Computed values

Calculations on the reaction Ni(dmap)2* → Ni(dmap)* + dmap* on Al-terminated Ni2Al3(10-11) (dmap: 1-dimethylamino-2-propoxide) with optB88-vdW//rev-vdW-DF2 (remark: this method puts whole depositions too far uphill) yield a reaction energy (each species adsorbed separately) of -0.90 eV. With optB88-vdW//rev-vdW-DF2, we obtain for the AlH2F–H bond-breaking step AlH3F* → AlH2F* + H* on Al-terminated D023-ZrAl3(110) (remark: this method puts whole depositions too far uphill) a reaction energy (each species adsorbed separately) of -0.26 eV.